Computed values

We ran LDA on B2 CoFe and found that its electronic density of states near the Fermi level (within about 0.2 eV) is 0.807 states/eV per atom, its spin polarisation of the electronic states near the Fermi level is -65.64 % and its highest spin moment of any atom is 2.670 Bohr magnetons. As measured, it has an ordered moment of 2.8 μB (for Fe, ordered alloy, approximate, neutron diffraction and magnetization).

When TaNi2 [I4/mmm] is calculated with LDA, the electronic density of states near the Fermi level (within about 0.4 eV) is 0.490 states/eV per atom.